DFT results

r2SCAN shifted to the HSE06 gap gives trigonal CaPdF6 (space group P-31c) a refractive index at 589 nm (E ⊥ c) of 1.67 and a nc(589 nm) of 1.69.